Mg6AuBi2 (space group P-62m), (10-10) surface, 6.6 Å film; HISS (remark: doubtful); DOS near E_F (about ±0.2 eV) 0.160 states/eV per atom
Pt4Pd3 (space group Immm, #71), (010) surface, 5.9 Å film; r²SCAN; DOS near E_F (about ±0.2 eV) 1.877 states/eV per atom
BaRu2Ge2 (space group Fddd); AM05; DOS near E_F (about ±0.2 eV) 0.296 states/eV per atom
Ti2VC2 (space group C2/m), (001) surface, 5.5 Å film; HSE; DOS near E_F (about ±0.2 eV) 0.532 states/eV per atom
Ba2PtAl2 (space group R-3m, #166), (11-20) surface, 6.4 Å film; HSE; DOS near E_F (about ±0.2 eV) 0.687 states/eV per atom
Ba2PdGe, (11-20)-cut slab, about 9 Å thick (on the ordered crystal's own axes), with Au for the outermost Pd; vdW-DF-cx; DOS near E_F (about ±0.2 eV) 0.477 states/eV per atom
V8N (space group P4_2/mnm, #136), (100) surface, 8.6 Å film; HISS; DOS near E_F (about ±0.2 eV) 0.581 states/eV per atom
Fe5PtPd4 (space group P4/mmm, #123), (101) surface, 10.6 Å film; r²SCAN; DOS near E_F (about ±0.2 eV) 0.596 states/eV per atom; spin polarization near the Fermi level -56.42 %; largest atomic spin magnetic moment 3.416 μB
NpOS (space group P4/nmm, #129), (100) surface, 5.6 Å film; GGA-PBEsol (remark: doubtful); DOS near E_F (about ±0.2 eV) 2.141 states/eV per atom; spin polarization near the Fermi level 100 %
TiMo6 (space group Fmmm, #69), (100) surface, 7.8 Å film; DFT-LDA; DOS near E_F (about ±0.2 eV) 0.997 states/eV per atom
TaPd5Al4 (space group P4/mmm), (101) surface, 11.6 Å film; rev-vdW-DF2; DOS near E_F (about ±0.2 eV) 0.541 states/eV per atom
TiTaNbIr (space group F-43m, #216), (110) surface, 11.2 Å film; r2SCAN+SOC; DOS near E_F (about ±0.2 eV) 0.853 states/eV per atom
ScHf2Zn9 (space group C2/m), (100) surface, 4.2 Å film; GGA-PBEsol; DOS near E_F (about ±0.2 eV) 0.954 states/eV per atom
Ca2Pd3Sb2 (space group C2/m), (100) surface, 14.9 Å film; HISS; DOS near E_F (about ±0.2 eV) 0.341 states/eV per atom
CaF2-type platinum dialuminide, (311) surface, 10.7 Å film; r²SCAN (remark: doubtful); DOS near E_F (about ±0.2 eV) 0.476 states/eV per atom
SrCaRhGa (space group R3m, #160); rMS-RPBEl; DOS near E_F (about ±0.2 eV) 0.711 states/eV per atom
WRu2Ga (space group P4/mmm, #123); r²SCAN; DOS near E_F (about ±0.2 eV) 0.573 states/eV per atom; average Fermi velocity 5.035 10⁵ m/s
AuZnGe (space group F-43m, #216), (110) surface, 4.3 Å film; optB88-vdW (remark: doubtful); DOS near E_F (about ±0.2 eV) 0.425 states/eV per atom
BaZnAl3, (100)-cut slab, about 13 Å thick, with Cd for the outermost Zn; HSE (remark: doubtful); DOS near E_F (about ±0.2 eV) 0.359 states/eV per atom
Ti3Ir2Ge3 (space group P-62m, #189), (10-10) surface, 18.3 Å film; r2SCAN+SOC; DOS near E_F (about ±0.2 eV) 0.724 states/eV per atom
TaWMo2, (010)-cut slab, about 9 Å thick (on the ordered crystal's own axes), with Ru for the outermost Mo; rMS-RPBEl; DOS near E_F (about ±0.2 eV) 0.923 states/eV per atom
Zr2TiAl3 (space group P6_3/mmc, #194), (10-10) surface, 4.7 Å film; HSE03; DOS near E_F (about ±0.2 eV) 1.092 states/eV per atom
BaLa3 (space group P4/mmm), (110) surface, 10.5 Å film; r2SCAN+SOC; DOS near E_F (about ±0.2 eV) 1.711 states/eV per atom
TaMoS4 (space group Pmma, #51), nanosheet, 3 layers; DFT-LDA; DOS near E_F (about ±0.2 eV) 0.477 states/eV per atom